Simulation summary

1. InGaZnO4 in a low-density amorphous state at 4.75 g/cm³, Ga atom (bonded to 4 O; 3.95 Å from the defect) at interstitial H (charge -1; as a hydroxyl; nearest metals Zn at 2.5 Å, Zn at 2.5 Å, Zn at 3.2 Å, Ga at 3.6 Å and In at 3.6 Å): HSE06 on r2SCAN geometries (remark: such values missed their lab check; a learned potential made the glass; metals trap two of the electrons, and in HSE06 such forms are almost never as stable as charge +1) ⁷¹Ga quadrupole coupling constant (C_Q) 29.8 MHz